{"formula": "bare (-111) surface of monoclinic HfO₂", "case": "ligand transfer O* + CF4 → O-CF3* + F*, which hands F to a top Hf atom (originally bonded to 6 O), simulation cell with a 1.31 nm² cross-section parallel to the surface", "xc": "r²SCAN+rVV10", "equilibrium length of the newly formed F-Hf bond in the optimized product structure [Å]": 1.92, "equilibrium length of the newly formed C-O bond in the optimized product structure [Å]": 1.32}